Computed values

Calculations on a (0001) slab in vacuum with 7 cation layers cleaved from bulk wurtzite ZnO (space group P6_3mc) (2×2 cell, with 2 × (OH⁻ added on the positive face and H⁺ added on the negative face), doped with 1 In for Zn and 1 N for O per 36 Å² cell, dopants in the outermost cation layer at the polarization's positive face) with one-shot HSE06 on r²SCAN+rVV10 orbitals and geometries (remark: not checked against measurements) yield a solution energy (taking up bixbyite In2O3 and NH3 and giving off wurtzite ZnO and H2O) of 1.170 eV per In.